β-Ga2O3 [C2/m], Be on Ga's site next to Li on Ga's site, charge -2, spin 1/2, on the Ga site with 4 O at a mean 1.84 Å and the Ga site with 6 O at a mean 2.00 Å, about C1 symmetry, nucleus: O with 1 Be at 1.66 Å and 2 Ga at 1.93 Å, 2.6 Å from the atom with the most spin | r2SCAN on HSE06 geometries | quadrupole coupling eQVzz/h of ¹⁷O: 4.40 MHz | net spin on the atom (in its Voronoi cell): 0.058 electrons